First-principles data

Formula	Case	Method	Remark	¹⁷O quadrupolar coupling constant C_Q [MHz]
am-InGaZnO₄	O atom (bonded to 1 In and 2 Ga; to 1 In and 3 Ga without the defect; 1.86 Å from the defect) at an O vacancy holding one H (charge +1; as H on metal; the missing O was bonded to 2 Ga and 1 Zn; nearest metals Zn at 2.2 Å, Ga at 2.2 Å, Ga at 2.4 Å, Zn at 2.8 Å and Ga at 3.2 Å)	LAK on r²SCAN geometries	such values missed their lab check; a learned potential made the glass	-4.44